[rev-vdW-DF2] solid Ga(C5H15N2Si)3 (C5H15N2Si has SMILES CN(C)[N-][Si](C)(C)C), molecular solid, space group: P-1, formula units per primitive cell: 4, packing: hypothetical, from the In analog: mean Ga–N bond distance = 1.894 angstrom, closest approach of hydrogen atoms in different molecules = 2.08 angstrom, closest intermolecular N···H contact = 2.71 angstrom, closest intermolecular C···H contact = 2.87 angstrom